When one Si atom on a suspended h-BN monolayer with a V_B whose 3 rim atoms are O-substituted (atom at the site where it lands) is calculated with r2SCAN+rVV10, the guest harmonic frequency ω (highest mode, sheet held rigid) is 532 cm⁻¹, the 2nd highest harmonic wavenumber of the guest with the sheet frozen is 341 cm⁻¹ and the 3rd highest harmonic vibrational frequency of the guest (sheet fixed) is 136 cm⁻¹.